Formula & Space group & Method & Computed bandgap energy [eV] & experiment \\
\hline
lithium magnesium fluoride Li$_2$MgF$_4$ & P4$_1$22 & hybrid DFT (HSE06) & 10.21 & - \\
cubic rubidium calcium fluoride & - & DFT (r2SCAN) & 7.45 & band gap 10.9 eV \\
TaRb$_2$OF$_5$ & I4 & DD-r²SCANH with spin-orbit coupling & 10.40 & - \\
Rb$_2$SbF$_5$ (rubidium pentafluoroantimonate) & I4mm & hybrid DFT (HSE06) & 6.22 & - \\